First-principles data

Compound & System & Method & Remark & Enthalpy of the singlet transition state for step 1 of 2 relative to the separated reactants at 298 K [kJ mol⁻¹] \\
\hline
gas-phase ligand exchange Mo(CH2CHCH2)Cp(CO)2 + AlH3 → MoHCp(CO)2 + AlH2(CH2CHCH2) & - & PBE0-D3(BJ)//ωB97X-D3(BJ) & not checked against measurements; one step's saddle wasn't found in DFT & 51.1 \\
gas-phase ligand exchange Ir(MeCp)(chd) + AlH3 → IrH(chd) + AlH2(MeCp) & chd: 1,3-cyclohexadiene & PBE0-D3(BJ)//ωB97X-D3(BJ) & not checked against measurements & 16.0 \\